Computed values

tungsten molybdenum silicide W2MoSi6 in C222, niobium-for-molybdenum substitution, substituted fraction x = 1/4
functional: r2SCAN
substitution energy: -0.29 eV

Ge3Si3N8 in C2, antimony-for-germanium substitution (site 2 of 2), substituted fraction x = 1/6
functional: MACE-MPA-0 (machine-learned potential)
substitution energy: 2.54 eV

CaF2-type CoSi2, nickel-for-cobalt substitution, substituted fraction x = 1/8
functional: LDA
substitution energy: 0.11 eV

SnPtSe4 in P2/m, In substituting for Sn, 1 in 4
functional: r²SCAN+D3(BJ)
substitution energy: 0.14 eV